Computed values

1. Pt6HfO8 in Fm-3m: r²SCAN volume 14.6 Å³ per atom
2. Cu2BaKSb2 in P21/c, monoclinic: r2SCAN+rVV10 density 5.28 g/cm³, energy above competing phases 52 meV/atom, cohesive energy 3.39 eV/atom, states at Fermi level 0.22 per eV per atom
3. Be2ScSbO6 in R-3: r²SCAN net magnetic moment 0.00 μB per atom
4. BaGeF6 in R-3m, rhombohedral: the Bethe-Salpeter equation for an X-ray absorption spectrum (on r2SCAN's bands) cross-section at the first peak of the F K edge by the Bethe-Salpeter equation 1.49 Mb